Simulation summary

Crystal; Symmetry; Case; Method; Density of states within about 0.4 eV of the Fermi energy [states/eV per atom]
SrCa3Pt8; Cm; La substituting for Ca (next to 1 Ca, 12 Pt and 3 Sr), 1 in 9; HSE06; 0.486
tetragonal BaCuO2 (barium cuprate); P4/mmm; V_O (q = 0) defect, simulation box of 32 atoms; HSE03; 0.160
rhombohedral CuS2 (copper disulfide); R-3m; -; PBEsol; 0.385
monoclinic PtSTe; Pm; -; HSEsol; 0.208
tetragonal Ba2LaTi2O7; I4/mmm; -; HSE12; 0.186
Sn5Ge2Si5; Pm; Al substituting for Si (site 4 of 5), 10% Al; optPBE-vdW; 0.165
trigonal YSb4Te7; P-3m1; Nb_Sb defect (6-fold site), 1 in every 12 substituted; HSE06+D3(BJ); 0.458
monoclinic Y5ZrSb6; C2/m; -; rev-vdW-DF2; 0.289